We ran r2SCAN-D4/SMD//B3LYP-D4 on the scission of the germanium–oxygen bond in Ge(OH)F2-OSiH3 (a molecular model for the oxide of SiGe) by HCl in water (associative mechanism, 3 additional explicit waters, preformed etchant complex at 1 mol/L) (remark: this method missed its lab check) and found that its Gibbs energy change ΔG for forming the prereaction complex from the separated reactants at 25 °C is 18.4 kJ/mol, its first transition-state free energy referenced to the reactants at infinite separation (germanium–chlorine bond formation, 25 °C) is 21.9 kJ/mol, its free energy of intermediate 1 (adduct) at 25 °C with respect to the separated reactants is -13.9 kJ/mol, its G_rel of the second TS (H transfer and Ge–O bond formation, 25 °C, zero at the isolated reactants) is 5.4 kJ/mol, its free energy of intermediate 2 (an adduct) with respect to the isolated reactants at 25 °C is -20.9 kJ/mol and its ΔG(TS3, 2 H transfers) vs. separated reactants at 25 °C is -1.9 kJ/mol.